crystal & symmetry & system & theory & remark & result \\
\hline
B2 AlPd & - & - & DFT-LDA & - & density of states within about 0.4 eV of the Fermi level 0.313 states/eV per atom \\
Al3La2SiZn4 & P-4m2 & neutral V_Al center (5-fold site), 40-atom host supercell & SG4 & - & density of states within about 0.4 eV of the Fermi level 0.337 states/eV per atom \\
Ba3LaMg4 & P4/mmm & - & vdW-DF3-opt2 & - & density of states within about 0.4 eV of the Fermi level 1.005 states/eV per atom \\
AuInSb & P3m1 & - & DFT (PBEsol) & - & density of states within about 0.4 eV of the Fermi level 0.488 states/eV per atom \\
NaSe8Ti5 & C2/m & - & GFN1-xTB (tight binding) & doubtful: it relaxed to a cell whose proportions differ from the given one's by over 8% & density of states within about 0.4 eV of the Fermi level 2.071 states/eV per atom \\
L21 AlCu2Mn & - & neutral V_Cu center, 32-atom host supercell & DFT (PBEsol) & - & density of states within about 0.4 eV of the Fermi level 0.391 states/eV per atom; spin polarisation near the Fermi level -15.39 %; net spin moment of the cell 27.45 μB; largest spin moment on one atom 3.349 μB \\
Al2La3 & P4/mbm & Ga_Al center, doped with 12.5% gallium & DFT (PBEsol) & - & density of states within about 0.4 eV of the Fermi level 1.282 states/eV per atom \\
NiRhScSi3 & C2/m & - & r²SCAN+rVV10 & - & density of states within about 0.4 eV of the Fermi level 0.349 states/eV per atom \\
Fe4P4TaV3 & Pm & - & rSCAN & - & density of states within about 0.4 eV of the Fermi level 0.603 states/eV per atom \\
Co2GaHf & P4/mmm & Au_Co center, 1-in-16 replacement & rVV10 & doubtful: the average over energy may be far from the value at the Fermi level itself, and can even change the other way & density of states within about 0.4 eV of the Fermi level 0.759 states/eV per atom \\
HfInRu2 & P4/mmm & neutral In_Hf center, 32-atom host supercell & r2SCAN meta-GGA & - & density of states within about 0.4 eV of the Fermi level 0.647 states/eV per atom \\
Ti5Ru4Cu & P4/m & - & DFT (PBEsol) & - & density of states within about 0.4 eV of the Fermi level 0.602 states/eV per atom \\
C4Nb4TiW & P-1 & neutral V_Nb center (site 1 of 2), 30-atom host supercell & r2SCAN meta-GGA & - & density of states within about 0.4 eV of the Fermi level 0.393 states/eV per atom \\
lead dioxide (PbO2) & Pnma & Ti_Pb center, 1-in-8 replacement & r2SCAN meta-GGA & - & density of states within about 0.4 eV of the Fermi level 0.229 states/eV per atom \\
AlIn5 & Fmmm & Ge_Al center, 1-in-4 replacement & DFT (PBEsol) & - & density of states within about 0.4 eV of the Fermi level 0.438 states/eV per atom \\
MoRu4Al3 & P4/mmm & neutral Al-on-Ru antisite, 32-atom cell & optB88-vdW & doubtful: the average over energy may be far from the value at the Fermi level itself, and can even change the other way & density of states within about 0.4 eV of the Fermi level 0.360 states/eV per atom \\
HfV8W3 & P3m1 & - & mBEEF & - & density of states within about 0.4 eV of the Fermi level 0.714 states/eV per atom \\
InRhSrZn & R3m & Pt_Rh center, 1-in-8 replacement & r²SCAN+SOC & - & density of states within about 0.4 eV of the Fermi level 0.518 states/eV per atom \\
CaIn6Sn & P4/mmm & neutral V_Ca center, 32-atom host supercell & DFT (PBEsol) & doubtful & density of states within about 0.4 eV of the Fermi level 0.436 states/eV per atom \\
Y5SnSi2 & I4/mcm & neutral Si vacancy, 32-atom cell & optPBE-vdW & - & density of states within about 0.4 eV of the Fermi level 1.084 states/eV per atom \\
hexagonal titanium diboride & - & - & r²SCAN+rVV10 & - & density of states within about 0.4 eV of the Fermi level 0.133 states/eV per atom \\
Fe3O8VZn2 & R-3m & - & r2SCAN meta-GGA & doubtful: the run may have ended in a false, metastable or unconverged electronic or spin state & density of states within about 0.4 eV of the Fermi level 0.408 states/eV per atom; spin polarisation near the Fermi level -42.44 %; largest spin moment on one atom 3.920 μB \\
MgZr2Pt2 & P4/mbm & neutral Pt vacancy, 30-atom cell & r2SCAN meta-GGA & - & density of states within about 0.4 eV of the Fermi level 0.680 states/eV per atom \\
CaMg8Rh4 & C2/m & neutral Rh vacancy, 26-atom cell & r2SCAN meta-GGA & - & density of states within about 0.4 eV of the Fermi level 0.452 states/eV per atom \\